First-principles data

With DFT-PBEsol, we obtain for Mg2SiGeP3Bi in P1 a bulk modulus of 57 GPa.